{"compound": "Ag3NO3Se", "space_group": "R3c", "system": "bromine replacing oxygen, 1 out of 12", "method": "r²SCAN", "calculated maximum bandgap in the neighbourhood of the Fermi energy [eV]": 1.133, "calculated electronic gap between occupied and empty levels [eV]": 0.000}
{"compound": "chalcopyrite CdGeP2", "system": "vanadium replacing cadmium, 25% V substitution", "method": "HSE", "remark": "doubtful", "calculated maximum bandgap in the neighbourhood of the Fermi energy [eV]": 0.979, "lab value": "undoped CdGeP2 (chalcopyrite, I-42d): band gap 1.8 eV (298 K)"}